First-principles data

At the GGA-PBEsol level, the band of the Si-O stretch of OH bonded to Si (mixed with the motion of the slab's own bonds; the lower in wavenumber of 2 such; one mode per cell) on α-quartz SiO2(0001) with 9.7 geminal silanols per nm² (cell area 1.4 nm²) shows an average length of the stretching bonds of 1.649 Å.

According to r2SCAN+rVV10, the band of the antisymmetric B-H stretch of BH2 bonded to two Ge (one mode per cell) at the reacting site after the step BH3(g) + H* → BH2* + H2(g) (at a surface Ge atom next to Ge) on H/Si(001)-(2×1) (cell area 2.4 nm²) (remark: the product may have lower forms) has an average length of the stretching bonds of 1.200 Å and a k_∥ (Cartesian, interatomic, along the bond) of 20.9 eV/Å².

According to GGA-PBEsol, the band of the symmetric N-H stretch of NH2 bonded to Si (2 modes per cell) at the reacting site after the step N-MoF5* + NH3 → N-MoF4(NH2)* + HF (earlier: MoF6 binds at N-H and loses F as HF; one surface proton had also moved) on β-Si3N4(0001) with 6.0 NH2 and 6.0 NH per nm² (1.5 nm² cell) (remark: the product may have lower forms) has an average length of the stretching bonds of 1.022 Å.